Calculated properties

compound; symmetry; method; Tc obtained from the isotropic Eliashberg equations with the r²SCAN functional [K]
VW3; Fm-3m; isotropic Eliashberg theory in r2SCAN; 0.0